With r2SCAN with HSE06 band edges, we obtain for the InAlAs2(110)/ZrSi interface (remark: this method failed a lab check: a barrier's change between two contacts on one III–V crystal; this method failed a lab check: a barrier's change between two nitrides or other such compounds on Si or Ge) a Schottky barrier Φn of 0.43 eV and a Schottky barrier Φp of 0.93 eV.

Calculations on C2/m NbTe2(20-1) on P63mc ZnS(10-10) [4H polytype] with r2SCAN+rVV10 (remark: this method failed a lab check: work of separation) yield a work of separation W_sep of 0.39 J/m2.

Calculations on the orthorhombic LiC(112)/orthorhombic Sr2PdO3(001) interface with r2SCAN+rVV10 with HSE06 band edges yield a valence-band edge of the film above that of the substrate of -1.80 eV and a conduction-band edge of the film above that of the substrate of 0.82 eV.

With r2SCAN+rVV10, we obtain for NaCl-type HoS(100) with a B2 PrCd(100) overlayer a work of separation W_sep of 1.87 J/m2, a minimum interfacial distance of 2.84 Å and a Φ(film) − Φ(substrate) of 0.45 eV.